DFT results

Within DFT-r2SCAN, an ordered alloy formed by replacing 1 out of every 8 Al atoms with Ca in aluminum nitride (P6_3mc, #186) (wurtzite structure, neutral Al7CaN8 cell of symmetry Cm, in shear on (10-10) along [-12-10], other stresses relaxed) (remark: the cell distorts with no load, and only one orientation of that was followed; on a k-mesh that may miss the band edges) is found to have a computed band gap (from the highest filled to the lowest empty level, so zero if the guest adds carriers, at 17.5% shear strain) of 0.48 eV, a computed band gap (from the highest filled to the lowest empty level, so zero if the guest adds carriers, at 21% shear strain) of 0.56 eV, a computed band gap (from the highest filled to the lowest empty level, so zero if the guest adds carriers, at 21.9% shear strain) of 0.63 eV, a computed band gap (from the highest filled to the lowest empty level, so zero if the guest adds carriers, at 22.8% shear strain) of 0.75 eV and a computed band gap (from the highest filled to the lowest empty level, so zero if the guest adds carriers, at 24.5% shear strain) of 1.30 eV.